1. ordered GaAs₀.₂₅Sb₀.₇₅ (Amm2): PBEsol minimum optical phonon frequency ω_min at the Γ point (imaginary modes negative) 40.07 cm⁻¹, directionally averaged lattice thermal conductivity κ_L at room temperature 18.31 W/mK, isotopically pure lattice thermal conductivity κ_pure at room temperature, averaged over x, y and z 18.61 W/mK [measured: GaAs0.25Sb0.75 (alloy, F-43m): thermal conductivity 0.058 W/(cm K) (ceramic, 300 K, total, hot pressed)]
2. Cd3In3P3Se2S (Cm), at 1 GPa: SevenNet-l3i5 (machine-learned potential) minimum optical phonon frequency ω_min at the Γ point (imaginary modes negative) 45.28 cm⁻¹
3. KCuH₂ (C2/m): PET-OMAD-S (machine-learned potential) minimum optical phonon frequency ω_min at the Γ point (imaginary modes negative) 45.82 cm⁻¹
4. ordered Si₀.₅Ge₀.₁₂₅Sn₀.₃₇₅ (Pmm2), biaxial ε_∥ = -0.8%, (010) plane: r2SCAN minimum optical phonon frequency ω_min at the Γ point (imaginary modes negative) 68.04 cm⁻¹
5. Ga₂NSb (Pmc2₁), uniaxial strain ε = +2.4% along [100]: PET-OMat-S (machine-learned potential) minimum optical phonon frequency ω_min at the Γ point (imaginary modes negative) 54.59 cm⁻¹
6. MgAg2SnS4 (P-42m): SevenNet-l3i5 (machine-learned potential) minimum optical phonon frequency ω_min at the Γ point (imaginary modes negative) 34.53 cm⁻¹
7. Hf₂FeCu (Fm3̄m): HSE06 minimum optical phonon frequency ω_min at the Γ point (imaginary modes negative) 137.0 cm⁻¹
8. 1T-HfSe₂ (P3̄m1): LDA minimum optical phonon frequency ω_min at the Γ point (imaginary modes negative) 94.09 cm⁻¹